DFT-PBEsol gives a (001) slab of NbRhPt3 intermetallic (space group Cmcm) (5.8 Å film) a DOS within ~0.2 eV of EF of 0.908 states/eV per atom.